Computed values

v2-sregTM predicts that MoS$_3$SeSn (C2/m, monoclinic) has a density of states within about 0.4 eV of the Fermi level of 0.455 states/eV per atom. HLE16 predicts that FrGaSSe (P$\bar{1}$, triclinic) has a hole mass (harmonic mean over directions) of 3.215 m_e. r²SCAN gives Ta substituting for Ti in TiCr2 (Fd-3m) (1 in 8) a density of states within about 0.4 eV of the Fermi level of 0.564 states/eV per atom. rev-vdW-DF2 gives a slab model of the (10$\bar{1}$0) surface of BiInO$_2$ (about 9 Å thick (on the ordered crystal's own axes), with As for the outermost Bi) a work function of 4.6 eV. r²SCAN predicts that Au$_2$Co$_{13}$Ni$_{12}$ (I4/mmm, tetragonal) (far pair) has a density of states within about 0.4 eV of the Fermi level of 0.860 states/eV per atom, a spin polarisation near the Fermi level of -68.65 %, a net spin moment of the cell of 32.52 μB, a largest spin moment on one atom of 1.990 μB and an interaction energy of the pair (negative for attraction) of -0.259 eV. HSE predicts that Pb$_6$S$_2$SeTe$_3$ (Pmmm, orthorhombic) has a calculated band gap of 0.6 eV. HSEsol gives the (0001) surface plane of Pd (R$\bar{3}$m, rhombohedral) (20.4 Å film) a work function of 5.5 eV. Experiment gives Pd (fcc, Fm-3m) a work function of 5.12 eV. r²SCAN predicts that Mg$_4$O$_{16}$Te$_3$W (C2, monoclinic) has an energy of mixing from MgWO4 and MgTeO4 in the P2/c structure of -3.077 meV/atom. HISS gives RhNiP (P4/nmm) a calculated band gap of 0.0 eV. DFT-LDA gives W substituting for Ge in GeAs2Te4 (R-3m) (1 in 4) (remark: doubtful: it includes the strain energy of another functional's geometry) a substitution energy of 2.8 eV. HSE gives a neutral bromine interstitial in Br$_6$NiTc (P$\bar{3}$1m, trigonal) (24-atom cell) (remark: doubtful: a hybrid seldom loses a moment, so this one has probably kept a false state from its start) a calculated widest gap near the Fermi level of 0.931 eV, a net spin moment of the cell of 0.000 μB and a largest spin moment on one atom of 1.898 μB. r²SCAN+SOC predicts that the GaV$_2$C (11$\bar{2}$0) surface (P6$_3$/mmc) (slab thickness = 7.3 Å) has a density of states within about 0.2 eV of the Fermi level of 0.588 states/eV per atom. PET-OMAD-S (machine-learned potential) predicts that AuIn$_2$Pd (P4/mmm, tetragonal) has a shear modulus (Hill average) of 10.18 GPa, a Young's modulus (Hill average) of 29.59 GPa, an elastic constant C11 of 114.7 GPa, an elastic constant C12 of 100.8 GPa, an elastic constant C13 of 103.7 GPa and an elastic constant C33 of 111.4 GPa. HSE predicts that LiCd2GaSe4 (I-42m) has a mean electron effective mass of 0.17 electron masses. HISS+SOC gives the (010) surface plane of AsNa$_2$Tl (P2$_1$/m, monoclinic) (6.8 Å film) a calculated band gap of 1.0 eV. r²SCAN gives Ga substituting for Si (6-fold site) in BaSi4O9 (P-6c2) (1 in 8) a calculated widest gap near the Fermi level of 5.022 eV and a calculated gap between filled and empty levels of 0.000 eV. r²SCAN gives the (11$\bar{2}$0) surface plane of Cl$_6$IrNaRb$_2$ (P$\bar{3}$m1, trigonal) (7.0 Å film) an ionization potential of 5.7 eV. r²SCAN predicts that a neutral missing palladium atom (site 2 of 2) in NiPd$_6$Ti (P4/mmm, tetragonal) (32-atom cell) (remark: doubtful: the cells may be in different spin or electronic states, so their differences needn't come from the stated change) has a net spin moment of the cell of 6.628 μB. PET-OMat-S (machine-learned potential) predicts that CuGaGeZr$_6$ (P$\bar{6}$, hexagonal) has a bulk modulus of 105 GPa. GGA-PBEsol gives a neutral missing molybdenum atom in CCaGe$_2$Mo$_2$ (P4/mmm, tetragonal) (24-atom cell) a density of states within about 0.4 eV of the Fermi level of 0.541 states/eV per atom. PET-OMAD-S (machine-learned potential) predicts that Ge$_4$Hf$_2$Ti$_3$ (P2$_1$/c, monoclinic) has a formation energy of -0.8 eV per atom. GGA-PBEsol predicts that wolframite-type MgO$_4$W has a shortest distance between two atoms of 1.804 Å. r²SCAN predicts that the (001) surface plane of Mo$_8$Ta$_2$W (C2/m, monoclinic) (6.8 Å film) has a work function of 3.7 eV. HSE gives a neutral missing rhodium atom in Rh$_3$V (P6$_3$/mmc, hexagonal) (24-atom cell, V-rich) (remark: doubtful: it includes the strain energy of another functional's geometry) a formation energy of 2.2 eV. r²SCAN gives MgZn4Se4Te (C2) a volume of 25 Å³ per atom. GGA-PBEsol predicts that a neutral missing mercury atom (site 1 of 3) in CdHg$_3$Se$_5$Zn (Imm2, orthorhombic) (30-atom cell) has a calculated gap between filled and empty levels of 0.000 eV. N12 gives the (110) surface of PtPdZn4 (C2/m) (13.4 Å film) a work function of 3.9 eV. BEEF-vdW gives I substituting for Te (site 3 of 3) in Sc5GeTe5 (P-1) (1 in 15) a density of states within about 0.4 eV of the Fermi level of 0.384 states/eV per atom. revTPSS gives the (001) surface plane of pyrite-type GeN$_2$ (7.0 Å film) an electron affinity of 3.7 eV. PET-OMAD-S (machine-learned potential) gives the (010) surface plane of I$_5$Na$_4$Rb (C2/m, monoclinic) (9.3 Å film) a surface energy of 0.2 J/m². MEAM (force field) predicts that MnFe2Ni2 (C2/m) has a volume of 12 Å³ per atom. SOGGA predicts that Al$_2$Co$_2$Cu (R$\bar{3}$m, rhombohedral) has a density of states within about 0.4 eV of the Fermi level of 1.004 states/eV per atom, a spin polarisation near the Fermi level of -48.78 % and a largest spin moment on one atom of 1.134 μB.